Simulation summary

Q: What does HSE06 give for BeCr12GeO21 (R3)?
A: The density is 5.20 g/cc.

Q: What does PBE give for hexagonal LiMgGe (P-62m)?
A: The density is 3.24 g/cc, the energy above the lowest-energy combination of other phases is 8 meV per atom, the cohesion energy is 2.58 eV per atom and the total DOS at the Fermi energy is 0.28 per eV per atom.

Task: estimate the r2SCAN+U result for NiScO2 (R-3m).
Answer: density 4.40 g/cc and energy above the lowest-energy combination of other phases 298 meV per atom

Task: estimate the r2SCAN+rVV10 result for InBe$_{2}$AgTe$_{4}$ (I-4, #82).
Answer: density 5.72 g/cc, energy above the lowest-energy combination of other phases 22 meV per atom and cohesion energy 3.32 eV per atom

Q: What does r2SCAN give for cubic MgTi$_{3}$N (Pm-3m)?
A: The density is 4.14 g/cc, the energy above the lowest-energy combination of other phases is 97 meV per atom, the cohesion energy is 4.89 eV per atom and the total DOS at the Fermi energy is 0.59 per eV per atom.

Q: What does rev-vdW-DF2 give for monoclinic AsOCl$_{3}$ (P2$_{1}$/m)?
A: The density is 2.21 g/cc.

Task: estimate the r2SCAN result for triclinic OsGa$_{2}$As$_{6}$ (P-1).
Answer: density 7.11 g/cc and cohesion energy 3.59 eV per atom

Task: estimate the r2SCAN+rVV10 result for wolframite-type manganese molybdate.
Answer: density 5.39 g/cc and cohesion energy 5.68 eV per atom
In the lab, MnMoO4 (α, C2/m) shows a density of 4.05 g/cm³ (297 K, pycnometry).

Q: What does r2SCAN+U give for monoclinic BaMn$_{2}$F$_{6}$ (C2/m)?
A: The density is 3.87 g/cc and the energy above the lowest-energy combination of other phases is 35 meV per atom.

Task: estimate the r2SCAN result for hexagonal LiF (lithium fluoride) (P-6m2).
Answer: density 2.60 g/cc and cohesion energy 4.26 eV per atom
Experimentally, LiF (Fm-3m) has a density of 2.6 g/cm³ (single crystal, 293 K) and a cohesive energy of 4.35 eV per atom (single crystal).

Q: What does r2SCAN give for tetragonal Sr$_{3}$CrOsO$_{7}$ (I4mm)?
A: The density is 6.63 g/cc, the energy above the lowest-energy combination of other phases is 26 meV per atom, the cohesion energy is 5.57 eV per atom and the total DOS at the Fermi energy is 0.18 per eV per atom.

Q: What does r2SCAN+U give for triclinic Ba$_{3}$Co$_{2}$FeO$_{8}$ (P1)?
A: The density is 5.91 g/cc.